DFT results

Calculations on CsLaS2 [R-3m, no. 166] with HSE06 yield a calculated band gap of 3.32 eV.

Calculations on Ti6HfAl [P-3m1] (2 + 2 superlattice) with HSE06 yield a calculated band gap of 0.00 eV.

With LDA, we obtain for rock salt mercury telluride a calculated band gap of 0.00 eV. When HgTe (zincblende, F-43m) is measured, the band gap is 0.0 eV (298 K, zero-gap, direct).

With HSE06+D3(BJ), we obtain for a 2D slab of InSb2Se a calculated band gap of 0.00 eV.

With rev-vdW-DF2, we obtain for a 2D slab of TaNbCSe2 (two monolayers in the same orientation, selenium above selenium) a calculated band gap of 0.00 eV.

Calculations on Cu2AlInBr8 [C2, no. 5] (superlattice period 1 + 1) with HSE06 yield a calculated band gap of 3.14 eV.

With r2SCAN, we obtain for TaVPd [P4mm, no. 99] (superlattice period 1 + 1) a calculated band gap of 0.00 eV.

Calculations on BaSrCaIn2Sb4 [Cm, no. 8] (superlattice period 1 + 1) with HSE06 yield a calculated band gap of 0.00 eV.